Calculated properties

Calculations on BaPdZn<sub>2</sub> (R-3m, rhombohedral) with r2SCAN+SOC yield an atomic volume of 24 Å³/atom. With rev-vdW-DF2, we obtain for CNi<sub>3</sub> (R-3c, rhombohedral) a near-Fermi-level density of states (DOS, window half-width ≈ 0.2 eV) of 0.657 states/eV per atom.